Calculated properties

According to DFT (r2SCAN), CrGaTl2O6 (No. 12) has a formation energy per atom of -1.5 eV per atom.
According to DFT (r2SCAN), AsPO5 (C2/c) has a formation energy per atom of -1.7 eV per atom.
At the DFT (r2SCAN) level, Ga3Cu2La2 (No. 63) shows a formation energy per atom of -0.5 eV per atom.
At the DFT (r2SCAN) level, ZnTi10Sb5 (No. 97) shows a formation energy per atom of -0.6 eV per atom.
According to DFT (r2SCAN), Ga8IrSc2 (No. 123) has a formation energy per atom of -0.5 eV per atom.
At the DFT (r2SCAN) level, Ni7Fe5 (No. 12) shows a formation energy per atom of -0.1 eV per atom.
According to r2SCAN+U+rVV10, C12H24Ca2CoN6O24 (P-1) has a formation energy per atom of -0.9 eV per atom.
At the DFT (r2SCAN) level, SnNi3Te5 (No. 10) shows a formation energy per atom of -0.2 eV per atom.
According to DFT (r2SCAN), GaVNb (No. 74) has a formation energy per atom of -0.3 eV per atom.
In the lab, SrUO4 (Pbcm) shows a formation enthalpy of -3.4389 eV/atom (β (orthorhombic), 298.15 K, solution calorimetry). At the DFT (r2SCAN) level, SrUO4 (Pbcm) shows a formation energy per atom of -3.4 eV per atom.
According to r2SCAN+rVV10, TbCsSiS4 (No. 19) has a formation energy per atom of -1.7 eV per atom.
At the DFT (r2SCAN) level, Ga2IrRhBa (No. 129) shows a formation energy per atom of -0.6 eV per atom.
When CaC2O4 (phase not stated) is measured, the formation enthalpy is -1360.6 kJ/mol, or -2.0145 eV/atom (single crystal, 298 K). At the DFT (r2SCAN) level, CaC2O4 (No. 12) shows a formation energy per atom of -2.0 eV per atom.
According to DFT (r2SCAN), ZnRh6P4 (No. 187) has a formation energy per atom of -0.7 eV per atom.
At the DFT (r2SCAN) level, CuRhTi2 (No. 139) shows a formation energy per atom of -0.4 eV per atom.
According to DFT (r2SCAN), Cu2NaK3P2 (No. 6) has a formation energy per atom of -0.4 eV per atom.